First-principles data

Q: What does PBEsol give for WS2: monolayer WS2 with 3 W removed, structure 15ce6c?
A: The energy relative to the starting structure is -0.38 eV.

Q: What does PBEsol give for SiO2: α-quartz with 2 N and 1 O added, structure f19abd?
A: The energy relative to the starting structure is -1.17 eV.

Q: What does PBEsol give for Al2O3: α-Al2O3 with 1 N added and 3 O removed, in charge state +1, structure 20fed7?
A: The energy relative to the starting structure is -0.32 eV.

Task: estimate the PBEsol result for HfO2: polar orthorhombic HfO2 with 1 N, 1 Ti and 1 H added, and 1 Hf and 2 O removed, in charge state +2, structure 1f8fb3.
Answer: energy relative to the starting structure -0.82 eV

Q: What does PBEsol give for the Si supercell with 2 B inserted, 3 Si deleted and a net charge of −2 (structure no. 633730)?
A: The energy relative to the starting structure is -0.40 eV.

Q: What does PBEsol give for MoS2: monolayer MoS2 with 3 Mo removed, structure 3be2a3?
A: The energy relative to the starting structure is -0.29 eV.

Q: What does r2SCAN give for TiN: the TiN(001) surface with 1 Al and 2 H added, structure 08f86a?
A: The energy relative to the starting structure is -7.92 eV.

Task: estimate the PBEsol result for MgO: MgO with 1 B, 1 C and 1 H added, and 1 O removed, in charge state +2, structure eac35e.
Answer: energy relative to the starting structure -2.12 eV

Q: What does PBEsol give for Cu: the Cu(111) surface with 1 F and 2 S added, structure 507555?
A: The energy relative to the starting structure is -0.77 eV.

Q: What does r2SCAN give for GaN: GaN with 2 C added and 1 N removed, structure 275893?
A: The energy relative to the starting structure is -0.52 eV.

Task: estimate the r2SCAN result for ZrO2: monoclinic ZrO2 with 1 C and 2 Si added, and 2 Zr removed, structure 7b5706.
Answer: energy relative to the starting structure -0.80 eV

Task: estimate the PBEsol result for Ge: germanium with 2 C and 1 N added, and 4 Ge removed, in charge state −1, structure bba711.
Answer: energy relative to the starting structure -0.73 eV

Q: What does PBEsol give for InSe: monolayer InSe with 2 O added and 1 Se removed, structure 00f31d?
A: The energy relative to the starting structure is -0.72 eV.

Task: estimate the PBEsol result for AlN: AlN with 1 O and 2 Si added, and 2 Al removed, in charge state −2, structure 1472f3.
Answer: energy relative to the starting structure -1.62 eV

Q: What does PBEsol give for SiC: 4H-SiC with 3 C added and 1 Si removed, structure 4739ff?
A: The energy relative to the starting structure is -2.81 eV.

Q: What does r2SCAN give for In2O3: In2O3 with 1 Ga, 1 Sn and 1 H added, and 2 In and 1 O removed, in charge state +2, structure 130232?
A: The energy relative to the starting structure is 0.14 eV.